{"formula": "cubic Laves phase Al₂Ca", "case": "monocrystalline with (001) top facet, current flow along [110], zero surface specularity", "xc": "r²SCAN + a Boltzmann size-effect model", "remark": "not checked against measurements; its bulk resistivity comes from a calculation that missed its lab check", "electrical resistivity at T = 295 K for a square cross-section interconnect line with 5 nm width [uOhm cm]": 25.6, "electrical resistivity at T = 295 K for a square cross-section interconnect line with 10 nm width [uOhm cm]": 18.5, "electrical resistivity at T = 295 K for a square cross-section interconnect line with 20 nm width [uOhm cm]": 14.4}
{"formula": "single Cu adatom on the Mo(110) surface alloy with 25 at.% Cr in the outermost layer", "xc": "RPBE", "remark": "not checked against measurements; the added element's arrangement is assumed", "hopping diffusion barrier E_hop along the lowest-barrier direction [eV]": 0.316}
{"formula": "the aqueous equilibrium [Fe(H2O)6]²⁺ + C2H8N2 ⇌ [Fe(C2H8N2)(H2O)4]²⁺ + 2 H2O", "case": "ligand, in any protonation state: ethylenediamine", "xc": "r²SCAN-D4/SMD//B3LYP-D4 with 12 explicit outer waters", "remark": "the same calculation in ωB97M-V/SMD missed its lab check; the method's mean absolute error on like measurements is 1.9 log units; a structure keeps a stray imaginary mode", "log10 of the stability constant at 25 °C": 8.2}
{"formula": "Ca₂ZrO₄ (Ruddlesden-Popper)", "case": "stress-free, space group Pbca, the ideal Ruddlesden-Popper cell's axes a ≤ b", "xc": "PBEsol on r²SCAN+rVV10 geometries", "remark": "not checked against measurements", "mean O Born charge Z* parallel to a [e]": -2.58, "mean Born charge of oxygen in the b direction [e]": -2.58, "mean O Born charge Z* parallel to the c axis [e]": -2.47}
{"formula": "amorphous ZrO2 on amorphous Al2O3", "case": "Al atom (bonded to 3 O at 1.82 to 1.98 Å and 1 Al at 2.77 Å; 1.4 Å from the defect's centre; 2.9 Å into the amorphous Al2O3 from the interface) at an O vacancy (charge 0; 3.1 Å into the amorphous Al2O3 from the interface) in a stack", "xc": "PBEsol ΔSCF on HSE06 geometries", "remark": "atoms' shifts narrowly missed their lab check; one small model of the interface; includes a wider rearrangement of the stack; the frozen core made Al's shifts 12% off in test molecules", "ΔEB(Al 2p) referenced to the average line position inside the a-Al₂O₃ layer without the defect [eV]": -0.88, "initial-state contribution to the Al 2p core-level shift relative to the mean line position inside defect-free amorphous Al₂O₃ [eV]": -0.24, "core-hole screening part of the aluminum 2p XPS peak shift from the mean position inside the defect-free amorphous Al₂O₃ layer [eV]": -0.64}
{"formula": "glassy Ga₂O₃", "case": "Ga atom (bonded to 5 O; 3.81 Å from the defect) at interstitial H (charge -1; as H on metal; nearest metals Ga at 1.5 Å, Ga at 2.9 Å, Ga at 2.9 Å, Ga at 3.0 Å and Ga at 3.3 Å)", "xc": "LAK on r²SCAN geometries", "remark": "such values missed their lab check; a learned potential made the glass; usually not the lowest form at this charge; the sign means little, as η is near 1", "⁷¹Ga QCC (C_Q) [MHz]": 22.9}
{"formula": "beta-Si₃N₄", "case": "Mg_Si-O_N complex, charge 0, spin 1/2, on the N site with 3 Si at a mean 1.74 Å, about C1 symmetry, nucleus: N with 3 Si at 1.74 to 1.77 Å, 2.85 Å from the atom with the most spin", "xc": "r²SCAN on HSE06 geometries", "CQ(¹⁴N) [MHz]": -1.32, "spin-up minus spin-down electron count in the atom's Voronoi cell [electrons]": 0.103}
{"formula": "single gas-phase pair of neutral Li and C atoms", "case": "lowest-lying state found, taken as positive with the positive pole at C", "xc": "scalar-relativistic r²SCAN", "dipole moment function μ(R) at R = 0.6 Å [D]": -2.98, "dipole moment function μ(R) at R = 0.7 Å [D]": -3.19, "dipole moment function μ(R) at R = 0.8 Å [D]": -3.19, "dipole moment function μ(R) at R = 0.9 Å [D]": -3.09, "dipole moment function μ(R) at R = 1 Å [D]": -3.02, "dipole moment function μ(R) at R = 1.1 Å [D]": -3.04}
{"formula": "Σ43 (335)[1-10] symmetric tilt grain boundary in fcc Au", "xc": "r2SCAN", "remark": "a lower structure may exist", "closest Au-Au approach [Å]": 2.78}
{"formula": "antipolar orthorhombic HfO₂ (space group Pbca) in which scandium substitutes for 3.12% of the cations and fluorine for 1.56% of the anions", "case": "fully relaxed, single Hf₃₁ScO₆₃F SQS", "xc": "LDA", "remark": "not checked against measurements", "total energy relative to the ferroelectric orthorhombic phase (Pca21) [meV per formula unit]": -17.5}
{"formula": "reaction Ru(C2H5)Cp(CO)2(g) + 6 H2(g) + NH3(g) → Ru(s) + HCN(g) + 2 CO(g) + 6 CH4(g)", "xc": "ωB97M-V with measured sublimation enthalpies", "remark": "this method missed its lab check", "ΔH_298K for the reaction [eV]": -3.43}
{"formula": "melt-quenched amorphous InGaZnO₄ (quench rate 270 K/ps)", "case": "O atom (bonded to 1 In, 1 Ga and 2 Zn; 3.25 Å from the defect) at interstitial H (charge -1; as H on metal; nearest metals In at 1.9 Å, In at 1.9 Å, Zn at 2.9 Å, Ga at 3.1 Å and Zn at 3.7 Å)", "xc": "r2SCAN", "remark": "such values missed their lab check; a learned potential made the glass; usually not the lowest form at this charge", "¹⁷O QCC (C_Q) [MHz]": 2.63, "electric field gradient asymmetry parameter": 0.31}
{"formula": "gas-phase reaction TiF3Cl → TiF2Cl + F", "xc": "r²SCAN-D4//PBE0-D3(BJ)", "reaction enthalpy for bond cleavage at 298 K [kJ/mol]": 573.8}
{"formula": "Al₃Sc", "sg": "Pm3̄m, cubic", "case": "Ta substituting for Al at the (111) antiphase boundary, rigid-body shift (1/2)[11̄0]", "xc": "r²SCAN (VASP)", "Bader charge on Ta at the site closest to the fault plane [e]": -0.8, "minimum Ta–Al separation for the site nearest the fault plane [Å]": 2.797, "off-site shift Δr(Ta) at the site closest to the fault [Å]": 0.07, "Q_Bader(Ta), far from the fault [e]": -0.7, "shortest nearest-neighbour distance d(Ta–Al) at a site remote from the fault [Å]": 2.820, "off-center displacement of Ta far from the fault [Å]": 0.00}
{"formula": "amorphous Ga-Zn-O with Ga:Zn = 1:1", "case": "O atom (bonded to 1 Ga and 2 Zn; 3.37 Å from the defect) at an O vacancy (charge 0; the missing O was bonded to 2 Ga and 2 Zn; nearest metals Ga at 1.4 Å, Ga at 1.6 Å, Zn at 2.3 Å, Zn at 2.8 Å and Zn at 2.9 Å)", "xc": "LAK on r²SCAN geometries", "remark": "such values missed their lab check; a learned potential made the glass", "¹⁷O QCC (C_Q) [MHz]": 3.73}
{"formula": "the gas-phase reaction HfCp2Cl2 + SiH(OSiH3)3 → HfHCp2Cl + SiCl(OSiH3)3", "case": "second reactant: a molecular model of a hydride; surface modeled: silica", "xc": "ωB97X-D3(BJ)", "newly formed Hf–H bond distance in product 1 [Å]": 1.83, "Mayer bond order (MBO) of the newly formed Hf–H bond in the first product": 0.95, "Hirshfeld partial charge on the Hf atom of the first product [e]": 0.45, "new Si–Cl bond length in the second product [Å]": 2.06, "Mayer's bond order for the new silicon-chlorine bond in the second-listed product": 1.12, "Hirshfeld charge of the reaction-site Si atom in the second product [e]": 0.57}